Crystal, Space group, System, Theory, Remark, Result
Cu, Fm-3m, "ordered alloy formed by replacing 1 out of every 16 Cu atoms with Li, Cu15Li, no net charge, symmetry Im-3m, stretched along [110], other stresses zero", r2SCAN meta-GGA, -, "transverse strain (along [001], at 8.8% tensile strain) -8.7 %; transverse strain (along [001], at 10% tensile strain) -10.4 %"
GaSb, F-43m, "in tension along [111], other stresses relaxed", r2SCAN meta-GGA, past the first instability in r2SCAN, "transverse strain (along [1-10], at 15% tensile strain) -1.4 %; transverse strain (along [1-10], at 16% tensile strain) -1.4 %; transverse strain (along [1-10], at 17.5% tensile strain) -1.4 %; transverse strain (along [1-10], at 20% tensile strain) -1.3 %"
Ti2AlN, P63/mmc, "MAX-phase structure under uniaxial tensile stress along [0001], lateral and shear stresses relaxed to zero", r2SCAN meta-GGA, -, "transverse strain (along [2-1-10], at 1% tensile strain) -0.2 %; transverse strain (along [2-1-10], at 2.5% tensile strain) -0.5 %; transverse strain (along [2-1-10], at 5% tensile strain) -0.9 %; transverse strain (along [2-1-10], at 7.5% tensile strain) -1.2 %; transverse strain (along [2-1-10], at 10% tensile strain) -1.5 %; transverse strain (along [2-1-10], at 12.5% tensile strain) -1.7 %"
NiAl3, Pnma, "cementite-type structure, axes c < a < b, in tension along [001], other stresses relaxed", r2SCAN meta-GGA, -, "transverse strain (perpendicular to the load and to [100], at 1% tensile strain) -0.3 %; transverse strain (perpendicular to the load and to [100], at 2.5% tensile strain) -0.6 %; transverse strain (perpendicular to the load and to [100], at 5% tensile strain) -1.2 %; transverse strain (perpendicular to the load and to [100], at 7.5% tensile strain) -1.8 %; transverse strain (perpendicular to the load and to [100], at 10% tensile strain) -2.6 %; transverse strain (perpendicular to the load and to [100], at 12.5% tensile strain) -3.2 %"